| formula | theory | remark | activation energy for adatom hopping along the foot of the step [eV] |
|---|---|---|---|
| a single W adatom at a close-packed step of V(110) | r2SCAN+rVV10 | this method missed its lab check on barriers; the adatom is metastable, as it's lower once it enters or rearranges the surface; the program warned about an electronic state | 0.310 |
| a single Ta adatom at a B step (with a triangular microfacet) of Pd(111) | DFT-PBEsol | the same calculation in r2SCAN+rVV10 missed its lab check on barriers; the adatom is metastable, as it's lower once it enters or rearranges the surface; the program warned about an electronic state | 0.374 |
| a single Mn adatom at a B step (with a triangular microfacet) of Zn(0001) | r2SCAN+rVV10 | this method missed its lab check on barriers; the adatom is metastable, as it's lower once it enters or rearranges the surface; it may sink or react before it hops | 0.244 |